{"formula": "WMo2S6", "sg": "Cm", "case": "sheet, 1 layer", "xc": "LDA", "harmonic mean of the directional hole effective masses [m_e]": 0.445}
{"formula": "RbSrCl3", "sg": "Pnma, #62", "xc": "r2SCAN", "remark": "doubtful", "harmonic mean of the directional hole effective masses [m_e]": 1.742}
{"formula": "Hf3S2Se2Te2", "sg": "C2, #5", "case": "two-dimensional crystal, 2 monolayers", "xc": "r²SCAN+D3(BJ)", "harmonic mean of the directional hole effective masses [m_e]": 0.209}
{"formula": "Gd2Ge2O7", "sg": "C2/m", "xc": "HSEsol", "harmonic mean of the directional hole effective masses [m_e]": 2.054, "largest atomic spin magnetic moment [μB]": 6.926}